GGA-PBEsol predicts that the (001) surface of Na3C6S (Immm) (another cut) has a surface energy of 0.29 J m-2.
r²SCAN predicts that a (2 1 0)-oriented ReMo4Si3 surface (I4/mcm, tetragonal) has a surface energy of 2.50 J m-2.
r²SCAN gives the (101) surface of V2Mn5Co2Al3 (Immm) a surface energy of 2.32 J m-2.
r²SCAN predicts that a (1 0 1)-oriented GaMg2AgS4 surface (I-42m, tetragonal) has a surface energy of 0.65 J m-2.
r²SCAN gives a (3 1 0)-oriented Ni3Ge4 surface (C2/m, monoclinic) (spin-unpolarized) a surface energy of 1.16 J m-2.
r2SCAN+D4 gives a (1 0 1)-oriented SiS surface (Pnma, orthorhombic) a surface energy of 0.15 J m-2.
GGA-PBEsol predicts that a (1 0 -1)-oriented Bi3Rb4SbF16 surface (P1, triclinic) has a surface energy of 0.28 J m-2.
r2SCAN+rVV10 predicts that a (2 0 -3)-oriented PbAs2Te4 surface (C2/m, monoclinic) has a surface energy of 0.32 J m-2.
r2SCAN+rVV10 gives a (1 2 0)-oriented ordered MgTe0.5S0.5 surface (Pna2_1, orthorhombic) a surface energy of 0.55 J m-2.
r2SCAN+rVV10 predicts that the (320) surface of orthorhombic BeSiN2 (Pna21) (remark: may be polar) has a surface energy of 3.05 J m-2.
r²SCAN gives a (1 1 0)-oriented GaLi2 surface (Cmcm, orthorhombic) a surface energy of 0.73 J m-2.
r²SCAN predicts that a (30-32)-oriented TaSnInO6 surface (P321, trigonal) has a surface energy of 1.33 J m-2.
r²SCAN gives a (3 3 1)-oriented BeCo2Si surface (Fm-3m, cubic) a surface energy of 2.74 J m-2.
LDA predicts that the (100) surface of U8TiMo2Ru (Pmmm) has a surface energy of 2.62 J m-2.
r²SCAN predicts that the (100) surface of LaIrO3 (Pnma) has a surface energy of 1.49 J m-2.
r2SCAN+U gives a (0 0 1)-oriented NiGeO3 surface (Pnma, orthorhombic) a surface energy of 0.42 J m-2.
r²SCAN gives a (1 0 4)-oriented In16O17 surface (Amm2, orthorhombic) a surface energy of 0.69 J m-2.
r2SCAN+rVV10 predicts that a (21-31)-oriented Sn3BaS4 surface (R3, rhombohedral) has a surface energy of 0.43 J m-2.
r²SCAN gives a (4 1 1)-oriented Mg4P6N12Te surface (I-43m, cubic) (remark: may be polar) a surface energy of 2.09 J m-2.
r²SCAN gives a (0 1 -1)-oriented Mo3TaO8 surface (P1, triclinic) a surface energy of 1.62 J m-2.
r²SCAN gives a (2 0 1)-oriented BiIn surface (P4/mmm, tetragonal) (remark: perhaps lowered by a distortion) a surface energy of 0.23 J m-2.
r2SCAN+rVV10 gives the (11-2) surface of NOF3 (P21/c) a surface energy of 0.10 J m-2.
r2SCAN+rVV10 predicts that the (111) surface of double perovskite Cs2AgGaBr6 (Fm-3m) has a surface energy of 0.28 J m-2.
r2SCAN+rVV10 predicts that the (100) surface of Zn2NI (Pbca) has a surface energy of 0.71 J m-2.
r²SCAN predicts that a (1 0 0)-oriented ZnBaGe3 surface (I4mm, tetragonal) has a surface energy of 0.54 J m-2.
r2SCAN+rVV10 predicts that the (21-30) surface of SrHfSe3 (P63/mmc) (remark: perhaps lowered by a distortion) has a surface energy of 0.30 J m-2.
r²SCAN predicts that a (3 0 -1)-oriented Pd5Li6As surface (C2/m, monoclinic) has a surface energy of 1.02 J m-2.
r2SCAN+rVV10 gives the (100) surface of NaMg4Ag3Sb4 (P-43m) a surface energy of 0.67 J m-2.
r2SCAN+rVV10 gives a (10-13)-oriented NF3 surface (P6_3mc, hexagonal) a surface energy of 0.09 J m-2.
r²SCAN predicts that a (3 1 1)-oriented In2RhMg surface (Fm-3m, cubic) has a surface energy of 0.32 J m-2.
r²SCAN gives the (321) surface of ScFe3Co4 (Im-3m) a surface energy of 2.52 J m-2.
r²SCAN gives a (2 2 1)-oriented YLiB4 surface (Cmmm, orthorhombic) a surface energy of 1.39 J m-2.